We ran PET-OMAD-S (machine-learned potential) on MoAsP (Pmc2_1) (superlattice period 1 + 1) and found that its E_f is -0.4 eV atom⁻¹.
In experiments on KAlO2 (Pbca), the formation enthalpy is -1141 kJ/mol (298 K). We ran MACE-MPA-0 (machine-learned potential) on KAlO2 (potassium metaaluminate) (P6_3/mmc) and found that its E_f is -2.5 eV atom⁻¹.